DFT results

[a collision-limit estimate on PBE0-D3(BJ)] the gas-phase reaction Sn(NMe2)2(OiPr)2 → Sn(NMe2)2(OiPr) + OiPr (remark: not checked against measurements): upper-limit estimate of log10(k∞ / s⁻¹) at T = 200 °C = -11.8, upper-limit estimate of log10(k∞ / s⁻¹) at T = 300 °C = -6.1, upper-limit estimate of log10(k∞ / s⁻¹) at T = 400 °C = -2.1
[HSE06 hybrid DFT] InGaZnO4 (P2/m, monoclinic), Sn dopant on a Ga site complexed with a native O interstitial (Sn_Ga–O_i), Ga and Zn ordered in rows, charge 0, spin 1/2, about C1 symmetry, nucleus: Zn with 5 O at 1.94 to 2.14 Å, 2.14 Å from the atom with the most spin, mean of 2 alike (remark: this charge is never the stable one): ∫(ρ↑ − ρ↓) dV over the atom's Voronoi cell = -0.005 electrons, atomic s spin population ρs (PAW sphere) = -0.006 electrons, spin-up minus spin-down p occupation in the atom's PAW sphere = -0.006 electrons, Nd↑ − Nd↓ in the atom's PAW sphere = 0.007 electrons
[r2SCAN+rVV10] F/Ni(111) (single adatom) (remark: this method missed its lab check on barriers): Ed (hopping, easiest direction) = 0.212 eV
[PBE0-D3(BJ)//ωB97X-D3(BJ)] O-atom loss on electron ionization of gaseous S(O)H (products: SH⁺ + O + 2 e⁻) (remark: not checked against measurements): thermodynamic threshold energy at 0 K = 14.60 eV
[PBEsol ΔSCF on HSE06 geometries] Si3N4/GaN stack with interfaces on the polar GaN faces, N atom (bonded to 2 Si at 1.61 to 1.64 Å with an angle of 142°; 2.7 Å from the defect's centre; 3.5 Å into the amorphous Si3N4 from the interface at the Ga face (0001) of GaN) at an N vacancy (charge 0; spin moment 1 μB; 5.1 Å into the amorphous Si3N4 from the interface at the Ga face (0001) of GaN) in a stack (remark: atoms' shifts narrowly missed their lab check; one small model of the interface; the mean of any spin-split line; includes a wider rearrangement of the stack; atoms move off their sites): N 1s CLS vs. the same atom with the defect absent = -1.93 eV
[ωB97M-V//ωB97X-D3(BJ)] unimolecular decomposition TaF4Cl⁻ → F⁻ + TaF3Cl in vacuum (remark: not checked against measurements): dissociation energy at 0 K = 4.08 eV
[RPBE//rev-vdW-DF2] an adlayer of atomic C on Si-terminated ZrSi2(021) (axes c < a < b), 0.92 nm² cell (remark: not checked against measurements): average formation energy per adsorbate at a coverage of 1.1 nm⁻², relative to gas-phase CH4 and H2 = 1.67 eV, average formation energy per adsorbate at a coverage of 4.4 nm⁻², relative to gas-phase CH4 and H2 = 2.07 eV
[harmonic transition-state theory on rev-vdW-DF2] HF* → F* + H* on Al-terminated θ-CuAl2(001) (remark: this method missed its lab check on barriers; the saddle is mainly another motion than the bond's breaking): log10 k_fwd (s⁻¹) at 200 °C = 12.4, log10 k_fwd (s⁻¹) at 300 °C = 12.5, log10 k_fwd (s⁻¹) at 400 °C = 12.6, log10 of the site-normalized backward rate constant in s⁻¹ at unit coverages, 300 °C = -1.6, log10 of the fraction of gas-phase collisions with the surface that lead to reaction at 300 °C = -0.3
[ωB97X-D3(BJ)] gaseous RhBr(CO)3⁻, doublet, anion of: bromotricarbonylrhodium: Rh partial atomic charge (Hirshfeld) = 0.08 e, Br partial atomic charge (Hirshfeld) = -0.50 e, algebraically smallest Hirshfeld charge of an individual carbon monoxide ligand = -0.22 e, maximum Hirshfeld ligand charge q_max(CO) = -0.18 e, Hirshfeld spin density on Rh = 0.44, Hirshfeld spin density on Br = 0.09
[detailed balance with unit sticking on r2SCAN+rVV10//rev-vdW-DF2] Al(CH3)BrCl adsorbed on Al-terminated Al3Ta(110) (remark: the same calculation in rev-vdW-DF2 missed its lab check on binding energies): log10 k_des (s⁻¹) at 200 °C = -5.1, log10 k_des (s⁻¹) at 300 °C = -1.2, log10 k_des (s⁻¹) at 400 °C = 1.5
[RPBE//rev-vdW-DF2] reaction CoCp(CO)2* + H* → Co(CO)2* + CpH* on Co(0001) (remark: only an estimate, as no saddle converged): E_act vs. separately adsorbed reactants = 2.67 eV
[rev-vdW-DF2] CoB (Pnma): maximum phonon frequency without LO-TO splitting = 751 cm-1, phonon zero-point energy = 0.075 eV atom⁻¹, molar vibrational entropy at 298 K (per mole of formula units) = 30.9 J/(mol K)